Simulation summary

With r2SCAN meta-GGA, we obtain for Si3GeN4O2 (space group P1) a mean interatomic distance between silicon and its 4 nearest neighbouring atoms of 1.711 angstrom. Calculations on BaRhSiGe2 (space group Fmm2, no. 42) with r2SCAN meta-GGA yield a mean interatomic distance between silicon and its 4 nearest neighbouring atoms of 2.648 angstrom.